(111) twin boundary in MnP-type NiSi with interstitial carbon, 0.88 at/nm² of solute / DFT-PBEsol (remark: not checked against measurements) / segregation energy from the same sort of site in bulk NiSi (negative if bound) at the most stable site: -1.77 eV